DFT results

Crystal; Symmetry; Case; Method; Average O 1s binding energy (core-hole method) [eV]; Maximum O 1s BE difference between sites [eV]
α-AgVO3; C2/c; element: O; r2SCAN, with a core hole; 529.09; 0.32
ScCO3(OH); C2/m; element: O; r2SCAN, with a core hole; 532.04; 7.64
silver perrhenate; P3121; element: O; r2SCAN, with a core hole; 529.65; 0.17